DFT results

r²SCAN+D3(BJ) gives bromine substituting for sulfur (Br(S)) (site 3 of 3) in Hg2CdS3 (space group Cc, #9) (1 out of 18) an energy of substitution of 0.1 eV. MACE-MPA-0+D3(BJ) (machine-learned potential) predicts that Bi substituting for Si in thortveitite (Sc2Si2O7) (space group C2/m) (1 in 8) has an energy of substitution of 7.4 eV. SG4 gives phosphorus substituting for selenium (P(Se)) (site 1 of 4) in Zn5CdS2Se4 (space group P3m1, #156) (1 out of 12) an energy of substitution of 1.9 eV. PET-OMat-S (machine-learned potential) gives Ni substituting for Pd in BaPd2Al3 (space group P6/mmm) (1 in 12) an energy of substitution of 0.9 eV.